Calculated properties

an O vacancy with 2 N in place of 2 O beside it near the interface of amorphous Al2O3 on amorphous InGaZnO4, 0.2 Å into the amorphous InGaZnO4 from interface 1 | r2SCAN (remark: one site in one model; one charge is only metastable; the same calculation in HSE06 missed its lab check) | thermodynamic transition level ε(0/-1) relative to the valence band maximum of amorphous InGaZnO4: 2.87 eV | thermodynamic transition level ε(0/-2) relative to the valence band maximum of amorphous InGaZnO4: 2.48 eV | thermodynamic transition level ε(-1/-2) relative to the valence band maximum of amorphous InGaZnO4: 2.10 eV
aqueous reaction between the HF2⁻ anion and GeH3-H that breaks the Ge–H bond, 3 additional explicit water molecules, 1 M etchant, direct pathway without adduct formation | ωB97M-V/C-PCM//B3LYP-D4 (remark: this method missed its lab check; ωB97M-V's barriers for Ge and SiGe are far above those from measured etch rates) | ΔG‡ at 25 °C (maximum rise in G from the reactants or any prior minimum): 132.6 kJ mol⁻¹ | lg(k/s⁻¹) per bond from Eyring theory at 25 °C and c(etchant) = 1 mol/L: -10.4
the gas-phase dissociative ionization e⁻ + Si(OH)(OtBu)3 → Si(OH)(OtBu)2 + OtBu⁺ (rearranged) + 2 e⁻ | B2GP-PLYP-D3(BJ)//ωB97X-D3(BJ) (remark: not checked against measurements) | thermochemical onset at 0 K: 11.26 eV
BaIn2 [Imma], structure optimized with r2SCAN, axes chosen so that c > b > a | PBEsol + Boltzmann transport with a constant mean free path (remark: not checked against measurements) | transverse orbital magnetoresistance ratio averaged over three axes for field times mean free path of 100 T nm: 3.5 % | transverse orbital magnetoresistance ratio averaged over three axes for field times mean free path of 1000 T nm: 120 % | three-axis-averaged longitudinal orbital magnetoresistance at Bλ = 100 T·nm: 1.9 % | three-axis-averaged longitudinal orbital magnetoresistance at Bλ = 1000 T·nm: 38 %
the aqueous equilibrium [Ru(H2O)6]³⁺ + C3H4N2 ⇌ [Ru(C3H4N2)(H2O)5]³⁺ + H2O, ligand, in any protonation state: imidazole | ωB97M-V/SMD//B3LYP-D4 with 12 explicit outer waters (remark: this method missed its lab check; the method's mean absolute error on like measurements is 1.8 log units) | log K for binding at 25 °C: 8.2 | ΔrG° at 25 °C: -46.6 kJ mol⁻¹
gaseous Ru(CO)4(PEt3) | ωB97M-V//PBE0-D3(BJ) | spin multiplicity of the lowest-energy spin state: 1
uncovered monoclinic ZrO2(-111), reaction Hf(NMe2)4 → Hf(NMe2)3* + NMe2* (dissociative adsorption), A = 1.33 nm² per surface cell | rev-vdW-DF2//r2SCAN+rVV10 (remark: r2SCAN+rVV10 missed its lab check on barriers; a higher saddle may lie on the way) | Ea from the adsorbed state: 0.82 eV | relative energy of the transition state (zero = separated reactants): -2.26 eV | reverse barrier: 0.39 eV
scandium trialuminide (Al3Sc) [Pm-3m], isolated 1.18 nm thick (111) slab, 5 ML, T = 300 K, I ∥ [10-1] | PBEsol on rescaled r2SCAN geometries (remark: not checked against measurements) | ballistic-limit G/W: 5.30 G₀/nm | ballistic conductance normalised to cross-sectional area: 0.349 ×10¹⁵ S/m² | (G_bal/A)/(G_bal/A)_bulk: 0.606 | conductivity normalised by its bulk value at the same constant τ: 0.330
free-standing (010) slab of monoclinic (P21/c) HfO2 with 6 cation layers, bare 2×1 slab | r2SCAN+rVV10 (remark: not checked against measurements) | cation layer 1–2 spacing (surface layer = 1, avg. of both sides): 2.380 Å | cation layer 2–3 spacing (surface layer = 1, avg. of both sides): 2.642 Å | cation layer 3–4 spacing (surface layer = 1, avg. of both sides): 2.571 Å
fcc Cu(111)/Ta-terminated rocksalt TaN(111)/fcc Cu(111) heterostructure with a TaN thickness of 3 atomic planes, layers given from bottom to top, coincidence supercell of 13:9:13 surface cells, strain ≤ 1.5%, close-packed directions rotated by 14° then 14° from one crystal to the next, leads in twin orientation | RPBE (remark: the same calculation in r2SCAN missed its lab check; an idealized interface) | W_adh (TaN/upper Cu): 3.21 J/m²
tetragonal polymorph of Hf0.5Zr0.5O2 (P42/nmc) with tin replacing 12.5% of the host cations, 0 GPa, Hf14Zr14Sn4O64 quasirandom supercell, single configuration | r2SCAN+rVV10 (remark: this method missed its lab check) | mean static relative permittivity at constant strain: 49.1 | minimum principal value of the static relative permittivity tensor at fixed strain: 17.3 | intermediate principal clamped static permittivity ε^S: 61.1 | largest principal static εr at constant strain: 68.9
Ir [Fm-3m], under a constant hydrostatic tension of 2 GPa, in tension along [100], other stresses relaxed, stress and strain counted from the hydrostatic state | r2SCAN | transverse strain ε⊥ orthogonal to [010] and the load under an applied tensile strain of 1%: -0.3 % | transverse strain ε⊥ orthogonal to [010] and the load under an applied tensile strain of 2.5%: -0.6 % | transverse strain ε⊥ orthogonal to [010] and the load under an applied tensile strain of 5%: -1.2 % | transverse strain ε⊥ orthogonal to [010] and the load under an applied tensile strain of 7.5%: -1.8 % | transverse strain ε⊥ orthogonal to [010] and the load under an applied tensile strain of 10%: -2.3 %
Ru(0001)-(2×2) with 0.25 ML of O in hcp sites, C atom (in C2H6N; bonded to 3 H and N; C-N 1.46 Å) of the adsorbed product of the step Hf(NMe2)4 → Hf(NMe2)3* + NMe2*, at a coverage of 0.99/nm² | PBEsol ΔSCF on r2SCAN+rVV10 geometries (remark: not checked against measurements; the product may have lower forms) | C 1s core-level shift (CLS) referenced to C with 3 H and one N as neighbors in the free Hf(NMe2)4 molecule, with the adsorbate-free substrate's work function added: -0.39 eV
gaseous SnMe3(dmae), name: (2-dimethylaminoethoxo)trimethyltin | B2GP-PLYP-D3(BJ)//ωB97X-D3(BJ) (remark: not checked against measurements; the ion is at best metastable; a dipole-bound anion wouldn't show in this basis) | adiabatic electron affinity: -0.47 eV
He + Zn system (two neutral atoms in free space), most stable electronic state found within the spin-unrestricted approach | scalar-relativistic r2SCAN | net number of unpaired electrons at 1.2 Å: 0.00 | net number of unpaired electrons at 1.3 Å: 0.00 | net number of unpaired electrons at 1.4 Å: 0.00 | net number of unpaired electrons at 1.5 Å: 0.00 | net number of unpaired electrons at 1.6 Å: 0.00 | net number of unpaired electrons at 1.8 Å: 0.00
gaseous GeH3Br⁻, doublet, anion of: bromogermane | ωB97X-D3(BJ) | ZPE: 0.562 eV | lowest harmonic wavenumber ν̃_min: 113 cm⁻¹ | highest harmonic vibrational frequency: 2035 cm⁻¹
gaseous SnCl2(OMe2), name: dichloro(dimethyl ether)tin | r2SCAN-D4//ωB97X-D3(BJ) (remark: not checked against measurements) | ionization energy without geometry relaxation: 9.06 eV | ionization energy (adiabatic): 8.60 eV | AEA (anion consists of loosely bound fragments): 1.16 eV | anion VDE (anion is a weakly bound complex of fragments): 1.96 eV
the reaction Ti(CH3)Cl3* → Ti(CH2)Cl3* + H* on N/Ti-terminated TiN(100) | rev-vdW-DF2 (remark: this method missed its lab check) | barrier height from the adsorbed reactant to the transition state: 1.39 eV | saddle-point energy with respect to the gaseous reactant: -2.06 eV
single Sn interstitial in amorphous sp² BN, net charge 0, mean of per-cell minimum-energy sites | r2SCAN+rVV10 on r2SCAN geometries (remark: not checked against measurements; the glass is a bond-switching model; the guest binds to a flaw of the glass in some cells; an electronic state is unsure; the glass settled further in some cells) | solution energy referenced to bulk Sn: 0.67 eV | solution energy relative to a free Sn atom: -2.72 eV
rutile TiO2 [P42/mnm], interstitial H, charge +1, atom: Ti with 6 O at 1.86 to 2.11 Å and 1 H at 2.37 Å, 2.4 Å from the defect | PBEsol ΔSCF on r2SCAN geometries (remark: such values missed their lab check, which had only other elements) | Ti 2p core-level shift relative to the perfect crystal: -0.13 eV
bare Cu(111), bis(hexafluoroacetylacetonato)copper adsorbed, 1.48 nm² cell | transition-state theory on rev-vdW-DF2//r2SCAN+rVV10 (remark: this method missed its lab check on desorption; a lower, reacted state exists; the adsorbed molecule has a nearly broken bond) | Arrhenius activation energy of molecular desorption at 250 °C: 1.31 eV | common logarithm of k_des in s⁻¹ for the molecularly adsorbed species leaving intact at 150 °C: 0.9 | common logarithm of k_des in s⁻¹ for the molecularly adsorbed species leaving intact at 250 °C: 3.9 | common logarithm of k_des in s⁻¹ for the molecularly adsorbed species leaving intact at 350 °C: 5.9 | common logarithm of k_des in s⁻¹ for the molecularly adsorbed species leaving intact at 450 °C: 7.4
gaseous InH3(C2H4) | PBE0-D3(BJ) | interatomic distance between the central indium atom and the hydrogen atom of the ligand: 1.729 Å | interatomic distance between the central indium atom and the carbon atom of the ligand: 2.816 Å | IAO charge on the central In: 0.44 e | Bader partial charge on the In centre: 1.08 e
hydrogen-terminated Si(001) 2×1 surface, band of the bend of SiH bonded to two Si (mixed with the bend of H bonded to two Si; the lower in wavenumber of 2 such; one mode per cell) at the reacting site after the step H* + H* → H2(g) (with both atoms from the first of two neighbouring top atoms that aren't dimerised (SiH-H and SiH-H); each site atom also has an outer H), in-plane cell area of 2.4 nm² | r2SCAN+rVV10 (remark: the product may have lower forms) | fraction of the band's vibrational character from the assigned motion: 69 %
CHF3 adsorbed on 4H-SiC(0001) with monolayer H termination of the top Si atoms, not dissociated, surface concentration 1.02E14 cm-2 | ωB97M-V//r2SCAN+rVV10 (remark: not checked against measurements) | Ead (negative values indicate attraction to the surface): -0.16 eV
Cl + Rb system (two neutral atoms in free space), CM-frame energies, classical scattering off the repulsive wall of the lowest electronic state found | scalar-relativistic MP2 (remark: not checked against measurements) | momentum transfer cross-section σmt at a collision energy of 100 eV: 4.24 Å² | momentum transfer cross-section σmt at a collision energy of 300 eV: 2.46 Å² | momentum transfer cross-section σmt at a collision energy of 1000 eV: 1.16 Å²
CH3OH(ads) on NiSi(111) with Ni/Si termination | optB88-vdW//rev-vdW-DF2 (remark: the same calculation in rev-vdW-DF2 missed its lab check on binding energies) | ΔG of adsorption at 200 °C and a pressure of 10 Pa, harmonic adsorbate model: 0.38 eV | ΔG of adsorption at 300 °C and a pressure of 10 Pa, harmonic adsorbate model: 0.62 eV | ΔG of adsorption at 400 °C and a pressure of 10 Pa, harmonic adsorbate model: 0.86 eV
C dangling bond with three Si neighbors and an added F atom near the 4H-SiC(11-20)/SiO2 interface, 0.9 Å into the 4H-SiC from interface 1 | r2SCAN (remark: one site in one model; the site was built around H, so may be tight; a lower structure may be missing; not checked against measurements) | binding energy with respect to atomic F (positive = exothermic binding), q = 0 → 0: 3.69 eV | E_bind relative to an isolated F atom (Fermi energy at the 4H-SiC VBM, positive for exothermic binding): 3.69 eV | fluorine binding energy referenced to the isolated atom (Fermi energy at the center of the 4H-SiC bandgap, positive if favorable): 3.69 eV | F binding energy Eb (free-atom reference, positive if bound, EF at the 4H-SiC CBM): 2.58 eV
O2 interstitial in amorphous In-Zn oxide with a cation ratio of In:Zn = 5:1, void-adjacent site where it sits as triplet O2 in charge state 0, neither O bonded to a metal, EF at the CBM, relative to O2 gas | r2SCAN (remark: a learned potential made the glass; not checked against measurements, and a related check on crystals missed; without dispersion; one site in one model; includes a lasting rearrangement of the glass) | energy required to form the defect in charge state -1: 0.47 eV
reaction MoBr4(g) + N2H4(g) → Mo(s) + N2(g) + 4 HBr(g) | r2SCAN+rVV10//rev-vdW-DF2 (remark: this method missed its lab check, putting depositions too far uphill) | ΔE_elec of reaction: 1.16 eV | reaction free energy at 200 °C with each gas at 1 bar: -1.15 eV | reaction free energy at 300 °C with each gas at 1 bar: -1.53 eV | reaction free energy at 400 °C with each gas at 1 bar: -1.90 eV
gaseous IrF(NH2)⁺, triplet, cation of: amidofluoroiridium | PBE0-D3(BJ)//ωB97X-D3(BJ) | relative electronic energy of the quintet state (triplet = 0): 0.42 eV
ZrSi2-type hafnium disilicide | RPBE//rev-vdW-DF2 | formation energy from the elements: -0.53 eV atom⁻¹
gaseous BH(NMe2)2⁺, doublet, cation of: bis(dimethylamino)borane | ωB97X-D3(BJ) | lowest integrated Hirshfeld spin density on a dimethylamido (NMe2) ligand: 0.49 | maximum spin population on an individual dimethylamide ligand from Hirshfeld analysis: 0.56